compound  symmetry  case  method  remark  result
ZrPd₆Si₄  P-6m2, #187  -  GGA-PBEsol  -  electronic density of states near the Fermi level (within about 0.4 eV) 0.402 states/eV per atom
SrPdIn₄  P2₁/m, #11  silver-on-palladium substitution, 1 in 4  r2SCAN+rVV10  -  electronic density of states near the Fermi level (within about 0.4 eV) 0.345 states/eV per atom
Zr₂NiGe₂  C2/m, #12  palladium-on-nickel substitution, 1 in 6  HISS  -  electronic density of states near the Fermi level (within about 0.4 eV) 0.350 states/eV per atom
Ti₄GaSiC₂  P-6m2, #187  cadmium-on-gallium substitution, 1 in 4  rMS-RPBEl  -  electronic density of states near the Fermi level (within about 0.4 eV) 0.379 states/eV per atom
Mn₁₂Ge₅  R32, #155  neutral manganese monovacancy (9-fold site), 34-atom cell  r2SCAN+rVV10  -  electronic density of states near the Fermi level (within about 0.4 eV) 0.662 states/eV per atom; spin polarisation near the Fermi level -46.49 %; total spin moment per cell 80.29 Bohr magnetons; max. atomic spin moment m_s 3.858 Bohr magnetons
SrMgIrO₆  P312, #149  neutral oxygen monovacancy, 27-atom cell  GGA-PBEsol  -  electronic density of states near the Fermi level (within about 0.4 eV) 0.626 states/eV per atom
CoPt₂Al₄  P2/m, #10  -  GAM  -  electronic density of states near the Fermi level (within about 0.4 eV) 0.265 states/eV per atom
Hf₆CuGa₂  P-62m, #189  -  HSE06 hybrid DFT  -  electronic density of states near the Fermi level (within about 0.4 eV) 0.605 states/eV per atom
C11b Ti₂Pd  -  -  optB88-vdW  -  electronic density of states near the Fermi level (within about 0.4 eV) 0.796 states/eV per atom
InGaSe₂  P4/mmm, #123  -  r2SCAN meta-GGA  -  electronic density of states near the Fermi level (within about 0.4 eV) 0.355 states/eV per atom
Pt₅Ni₃Si₈  Pm, #6  neutral silicon monovacancy (site 7 of 8), 32-atom cell  r2SCAN meta-GGA  -  electronic density of states near the Fermi level (within about 0.4 eV) 0.252 states/eV per atom
Mn₂Au₉Ag  P4/mmm, #123  -  r2SCAN meta-GGA  not the ground state  electronic density of states near the Fermi level (within about 0.4 eV) 0.343 states/eV per atom; spin polarisation near the Fermi level -21.98 %; max. atomic spin moment m_s 4.494 Bohr magnetons
Nb₂MoReS₈  Imm2, #44  chlorine-on-sulfur substitution (site 3 of 4), 1 in 16  HSE06+D3(BJ)  doubtful: the cell isn't fully relaxed  electronic density of states near the Fermi level (within about 0.4 eV) 0.259 states/eV per atom
Hf₃Co₆B₃SiGe₂  Fmm2, #42  -  HSE06 hybrid DFT  -  electronic density of states near the Fermi level (within about 0.4 eV) 0.264 states/eV per atom; alloy formation enthalpy from the I4mm parent compounds HfCo₂BSi and HfCo₂BGe 3.125 meV atom⁻¹
Fe₇InN₂  Fm-3m, #225  -  LAK  -  electronic density of states near the Fermi level (within about 0.4 eV) 0.607 states/eV per atom; spin polarisation near the Fermi level -71.02 %; max. atomic spin moment m_s 3.146 Bohr magnetons
Sc3N2  R-3m  -  TM  -  electronic density of states near the Fermi level (within about 0.4 eV) 0.576 states/eV per atom
Ca₂SnBiO₆  R3, #146  -  mBEEF  -  electronic density of states near the Fermi level (within about 0.4 eV) 0.207 states/eV per atom
Ca₂IrGaO₆  C2/m, #12  aluminum-on-gallium substitution, 1 in 4  GGA-PBEsol  -  electronic density of states near the Fermi level (within about 0.4 eV) 0.476 states/eV per atom; spin polarisation near the Fermi level -24.47 %; total spin moment per cell 6.49 Bohr magnetons; max. atomic spin moment m_s 0.734 Bohr magnetons
Zr4In2N  I41/amd  Ta substituting for Zr (14-fold site), 1 in 16  TM  -  electronic density of states near the Fermi level (within about 0.4 eV) 0.611 states/eV per atom
NiTeO2  R-3m  C substituting for O, 1 in 16  r2SCAN meta-GGA  -  electronic density of states near the Fermi level (within about 0.4 eV) 0.222 states/eV per atom; spin polarisation near the Fermi level 2.05 %; total spin moment per cell 2.254 Bohr magnetons; max. atomic spin moment m_s 1.632 Bohr magnetons
Ba₂ScPbO₆  Fm-3m, #225  -  r2SCAN meta-GGA  doubtful: the average over energy may be far from the value at the Fermi level itself, and can even change the other way  electronic density of states near the Fermi level (within about 0.4 eV) 0.744 states/eV per atom
TaPt₈  I4/mmm, #139  -  DFT-LDA  -  electronic density of states near the Fermi level (within about 0.4 eV) 0.786 states/eV per atom
TiCoAl₅  P4/mmm, #123  neutral antisite cobalt on the aluminum sublattice (11-fold site), 28-atom cell  HSE06 hybrid DFT  -  electronic density of states near the Fermi level (within about 0.4 eV) 0.306 states/eV per atom
GdAgSi  P-62m, #189  hafnium-on-gadolinium substitution, 1 in 9  HSE06 hybrid DFT  -  electronic density of states near the Fermi level (within about 0.4 eV) 0.169 states/eV per atom; spin polarisation near the Fermi level 31.94 %; total spin moment per cell 56.68 Bohr magnetons; max. atomic spin moment m_s 7.118 Bohr magnetons
VPt8  I4/mmm  -  r2SCAN+rVV10  -  electronic density of states near the Fermi level (within about 0.4 eV) 0.980 states/eV per atom
Ir₄Co₆NiPtAl₄  Fmmm, #69  -  SOGGA  -  electronic density of states near the Fermi level (within about 0.4 eV) 1.167 states/eV per atom; spin polarisation near the Fermi level -30.48 %; max. atomic spin moment m_s 1.487 Bohr magnetons
Nb₇Pt  R-3m, #166  neutral niobium monovacancy (site 3 of 3), 32-atom cell  HSE06 hybrid DFT  -  electronic density of states near the Fermi level (within about 0.4 eV) 0.701 states/eV per atom
TiPd2  I4/mmm  Ir substituting for Pd, 1 in 18  r2SCAN+D3(BJ)  -  electronic density of states near the Fermi level (within about 0.4 eV) 0.613 states/eV per atom
Ti₂C (dititanium carbide)  I4₁/amd, #141  tantalum-on-titanium substitution, 1 in 16  r2SCAN meta-GGA  -  electronic density of states near the Fermi level (within about 0.4 eV) 0.495 states/eV per atom
Ta₆Mo₂W₃Co  Immm, #71  -  WC  -  electronic density of states near the Fermi level (within about 0.4 eV) 0.665 states/eV per atom
MgYAg₆  C2/m, #12  neutral yttrium monovacancy, 32-atom cell  r2SCAN+SOC  -  electronic density of states near the Fermi level (within about 0.4 eV) 0.374 states/eV per atom
BaSrRhGe  R3m  Hf substituting for Sr, 1 in 7  r2SCAN meta-GGA  -  electronic density of states near the Fermi level (within about 0.4 eV) 0.851 states/eV per atom